Simulation summary

monoclinic ZnBrF (P21/c) | r²SCAN+rVV10 | electron effective mass 0.42 m_e
monoclinic Li3CoH6 (C2/m) | r2SCAN | electron effective mass 1.10 m_e